First-principles data

With hybrid DFT (HSE06), we obtain for NbAu2 (I4/mmm) a theoretical band gap of 0.00 eV. Calculations on orthorhombic intermetallic SrMgGaAl2 (Imm2) with MS0 yield a theoretical band gap of 0.00 eV. With GW (G0W0 from HSE06), we obtain for FeAuF6 (R-3) (+1.6% biaxial strain in the (10-10) plane, other dimensions held) a theoretical band gap of 3.43 eV. With WC, we obtain for orthorhombic intermetallic ScTiIr2 (Cmmm) (in the unit cell of ScHfIr2) a theoretical band gap of 0.00 eV. With DFT (LDA), we obtain for tetragonal Ga2AlBSb4 (P-42m) (remark: doubtful: the gap is so narrow that the bands may be crossed or inverted) a theoretical band gap of 0.12 eV. With DD-RSH-CAM, we obtain for 8H-SiC (2.5 GPa) a theoretical band gap of 2.89 eV. In the lab, SiC (8H, P63mc) at ambient pressure shows a band gap of 2.86 eV (indirect, exciton gap). Calculations on orthorhombic Mg3HgS4 (magnesium mercury sulfide) (Cmmm) with HSEsol yield a theoretical band gap of 1.04 eV. With DFT (LDA), we obtain for monoclinic Ag2AuGaF6 (silver gold gallium fluoride) (C2/m) a theoretical band gap of 1.10 eV.